the reaction SiH3OC(CH3)(CHC(CH3)(O))* → acac* + SiH3* on Ru(10-11), acac: acetylacetonate | harmonic transition-state theory on RPBE//rev-vdW-DF2 (remark: the path may rise further; it probably has a faster way to split; only an estimate, as no saddle converged) | log10 of the backward rate constant in s⁻¹ (300 °C, per site at unit coverages) -6.9 | log10 of the reaction probability per collision from the gas (300 °C) -5.2